At the r2SCAN+rVV10 shifted to the HSE06 gap level, CuTcCl6 (space group C2/m, monoclinic) shows a static refractive index n(0) of 2.16, an ion-clamped dielectric constant of 4.65, a real refractive index (589 nm) of 2.39, a zero-frequency electronic birefringence Δn(0) of 0.128, a birefringence at 589 nm of 0.202 and a photon energy at which the direct absorption coefficient reaches 1 μm⁻¹ of 2.17 eV.